DFT results

| Compound | Symmetry | System | Functional | Remark | Result |
|---|---|---|---|---|---|
| VSi2 | P6222 | off-center H on Si's site | r2SCAN + defect scattering theory | not checked against measurements; only the initial slope, as a whole at.% may add far less; another form may be the real one | c-axis residual resistivity per atomic percent in the dilute limit 24.8 μΩ cm per at.% |
| reactant adduct in the vapor-phase protolysis step PtF6 + PH3 → Pt(PH2)F5 + HF | - | 2S+1 = 3 | ωB97X-D3(BJ) | - | entropy minus the summed entropies of the isolated reactants, all at 1 bar and 298 K -114.1 J/(mol K); bond length d_F–P of the additional bond between the two reacting species 2.03 Å; Mayer bond order (MBO) of the additional F–P bond linking the reactants 0.43; total Hirshfeld charge of the reactant 1 fragment -0.45 e; excess of spin-up over spin-down electrons on the first reactant's atoms 1.21 |
| Hf/β-Si3N4(0001) (single adatom, clean surface) | - | - | HSE06+D3(BJ)//r2SCAN+rVV10 | the same calculation in r2SCAN+rVV10 missed its lab check on metal adatoms; the adatom is metastable, as it's lower once it enters or rearranges the surface; the surface is metastable, as it has a lower form | E_ad, free-atom reference (negative for exothermic adsorption) -8.417 eV |
| hydroxylated monoclinic ZrO2(-111) surface (4.5 bridging OH/nm²) | - | surface Zr atom (bonded to 6 O; 1.3 Å below the adsorbate-free surface's top heavy atom) beside intact adsorbed AlMe2Cl, areal coverage of 0.75 per square nanometer | r2SCAN ΔSCF on r2SCAN+rVV10 geometries | its lab check passed, but had no case like this; partly dissociated, with a bond stretched by over 18%; a bond of the surface opens; less sure for a transition metal in a compound | ΔE_B(Zr 3d5/2) relative to the substrate line 0.44 eV; Zr 3d5/2 initial-state shift vs. the substrate line 0.40 eV; screening component of the substrate-referenced zirconium 3d5/2 binding-energy shift 0.04 eV |